At the harmonic transition-state theory on RPBE//rev-vdW-DF2 level, the elementary step NH3* → NH2* + H* on the Ru(10-15) surface precovered by 2.4 Me-amd nm⁻² (1.69 nm² cell, Me-amd: N,N'-dimethylacetamidinate) shows a log10 of the forward rate constant in s⁻¹ (200 °C) of 1.4, a log10 of the forward rate constant in s⁻¹ (300 °C) of 3.5, a log10 of the forward rate constant in s⁻¹ (400 °C) of 4.9 and a log10 of the backward rate constant in s⁻¹ (300 °C, per site at unit coverages) of 1.2. According to harmonic transition-state theory on optB88-vdW//rev-vdW-DF2, H elimination from adsorbed CHCHC to adsorbed CHCC on Si-terminated ZrSi2(021) (lattice axes c < a < b) (remark: the same calculation in rev-vdW-DF2 missed its lab check on barriers; a much lower path may exist) has a log10 of the forward rate constant in s⁻¹ (200 °C) of -1.3, a log10 of the forward rate constant in s⁻¹ (300 °C) of 1.3, a log10 of the forward rate constant in s⁻¹ (400 °C) of 3.1 and a log10 of the backward rate constant in s⁻¹ (300 °C, per site at unit coverages) of 1.7. According to harmonic transition-state theory on rev-vdW-DF2, the reaction Hf(MeCp)2(NH)* → Hf(MeCp)(NH)* + (MeCp)* on Hf/N-terminated HfN(100) (remark: this method missed its lab check on barriers; an adsorbate's ring lies on the surface, and has nearly left its metal) has a log10 of the forward rate constant in s⁻¹ (200 °C) of 10.3, a log10 of the forward rate constant in s⁻¹ (300 °C) of 10.9 and a log10 of the forward rate constant in s⁻¹ (400 °C) of 11.3. At the harmonic transition-state theory on RPBE//rev-vdW-DF2 level, the reaction Ir(hfac)(CO)2* → Ir(CO)2* + hfac* on Ir(111) precovered with 5.6 NH per nm² (1.61 nm² cell, hfac: hexafluoroacetylacetonate) (remark: the layer rearranges into a lower form than its reference; the layer has a lower arrangement that the search missed; the barrier may be too high, as the path starts above the reactants' lowest state; counts from the reactant's rearranged layer; the top may be too high, as its layer is in a higher form than the reactant's; the search may have missed a lower arrangement of the layer; may be too fast, as any rise to the separated fragments isn't counted) shows a log10 of the forward rate constant in s⁻¹ (200 °C) of -13.7, a log10 of the forward rate constant in s⁻¹ (300 °C) of -9.2 and a log10 of the forward rate constant in s⁻¹ (400 °C) of -6.0. At the harmonic transition-state theory on optB88-vdW//rev-vdW-DF2 level, CH3O* → HCHO* + H* on the Al-terminated Ni2Al3(10-11) surface (remark: the same calculation in rev-vdW-DF2 missed its lab check on barriers; the saddle is mainly another motion than the bond's breaking) shows a log10 of the forward rate constant in s⁻¹ (200 °C) of -2.4, a log10 of the forward rate constant in s⁻¹ (300 °C) of 0.3, a log10 of the forward rate constant in s⁻¹ (400 °C) of 2.2 and a log10 of the backward rate constant in s⁻¹ (300 °C, per site at unit coverages) of 0.2. According to harmonic transition-state theory on RPBE//rev-vdW-DF2, the reaction Rh(C2H4)2(acac)* → Rh(C2H4)(acac)* + C2H4* on Rh(211) precovered with 7.9 O per nm² (1.78 nm² cell, acac: acetylacetonate) (remark: the surface itself rearranges; DFT didn't follow the whole path; may be too fast, as any rise to the separated fragments isn't counted; the reactant is unbound in this method, so this means little) has a log10 of the forward rate constant in s⁻¹ (200 °C) of -7.2, a log10 of the forward rate constant in s⁻¹ (300 °C) of -3.7 and a log10 of the forward rate constant in s⁻¹ (400 °C) of -1.2. At the harmonic transition-state theory on rev-vdW-DF2 level, the reaction Al(iPr-amd)(CH3)2* → Al(iPr-amd)(CH3)* + CH3* on Al-terminated NiAl(100) (iPr-amd: N,N'-diisopropylacetamidinate) (remark: this method missed its lab check on barriers) shows a log10 of the forward rate constant in s⁻¹ (200 °C) of 8.6, a log10 of the forward rate constant in s⁻¹ (300 °C) of 9.4, a log10 of the forward rate constant in s⁻¹ (400 °C) of 9.9, a log10 of the backward rate constant in s⁻¹ (300 °C, per site at unit coverages) of 1.2 and a log10 of the reaction probability per collision from the gas (300 °C) of 0.0. At the harmonic transition-state theory on rev-vdW-DF2 level, the reaction Cu(P(CH3)3)(acac)* → Cu(P(CH3)3)* + acac* on Al-terminated θ-CuAl2(001) precovered with 2.7 CH3CH(CH2)CH3 per nm² (1.83 nm² cell, acac: acetylacetonate) (remark: this method missed its lab check on clean surfaces' barriers; the surface itself rearranges; a bond is so stretched that an adsorbate may be little more than its pieces; the layer rearranges into a higher form than its reference, and a lower one may exist; an adsorbed state may be short-lived; it may split as it lands; the search may have missed a lower arrangement of the layer; no saddle, as the path falls straight to the products; may be too fast, as any rise to the separated fragments isn't counted) shows a log10 of the forward rate constant in s⁻¹ (200 °C) of 12.4, a log10 of the forward rate constant in s⁻¹ (300 °C) of 12.4 and a log10 of the forward rate constant in s⁻¹ (400 °C) of 12.4. According to harmonic transition-state theory on r2SCAN+rVV10//rev-vdW-DF2, the reaction CH2C* → CH2* + C* on Al/Cu-terminated η2-CuAl(001) (axes b < c < a) (remark: the same calculation in rev-vdW-DF2 missed its lab check on barriers) has a log10 of the forward rate constant in s⁻¹ (200 °C) of -8.1, a log10 of the forward rate constant in s⁻¹ (300 °C) of -4.5, a log10 of the forward rate constant in s⁻¹ (400 °C) of -1.9 and a log10 of the backward rate constant in s⁻¹ (300 °C, per site at unit coverages) of -1.7. According to harmonic transition-state theory on optB88-vdW//rev-vdW-DF2, the reaction CCO* → C2* + O* on Mo(321) precovered with 18.9 O per nm² (1.11 nm² cell) (remark: the same calculation in rev-vdW-DF2 missed its lab check on clean surfaces' barriers; the surface itself rearranges; the layer rearranges into a lower form than its reference; an adsorbed state may be short-lived; the layer has a lower arrangement that the search missed; the barrier may be too high, as the path starts above the reactants' lowest state; counts from the reactant's rearranged layer; the top may be too high, as its layer is in a higher form than the reactant's; may include a further rebuilding of the surface) has a log10 of the forward rate constant in s⁻¹ (200 °C) of -25.1, a log10 of the forward rate constant in s⁻¹ (300 °C) of -18.7 and a log10 of the forward rate constant in s⁻¹ (400 °C) of -14.2. According to harmonic transition-state theory on optB88-vdW//rev-vdW-DF2, scission of surface-bound Al(CH3)2F into surface-bound Al(CH3)F and CH3 on the Al/Ru termination of RuAl(110) (remark: the same calculation in rev-vdW-DF2 missed its lab check on barriers) has a log10 of the forward rate constant in s⁻¹ (200 °C) of 12.2, a log10 of the forward rate constant in s⁻¹ (300 °C) of 12.2, a log10 of the forward rate constant in s⁻¹ (400 °C) of 12.3, a log10 of the backward rate constant in s⁻¹ (300 °C, per site at unit coverages) of 12.0 and a log10 of the reaction probability per collision from the gas (300 °C) of 0.0. According to harmonic transition-state theory on optB88-vdW//rev-vdW-DF2, the splitting of surface-bound SiH4 into adsorbed SiH3 and one hydrogen adatom on the silicon-terminated (112) face of tetragonal MoSi2 precovered with 6.5 bromine atoms per square nanometer (surface cell area 1.24 nm²) (remark: the same calculation in rev-vdW-DF2 missed its lab check on clean surfaces' barriers; the surface itself rearranges; the layer has a lower arrangement that the search missed; the layer rearranges into a higher form than its reference, and a lower one may exist) has a log10 of the forward rate constant in s⁻¹ (200 °C) of 4.3, a log10 of the forward rate constant in s⁻¹ (300 °C) of 5.5 and a log10 of the forward rate constant in s⁻¹ (400 °C) of 6.3.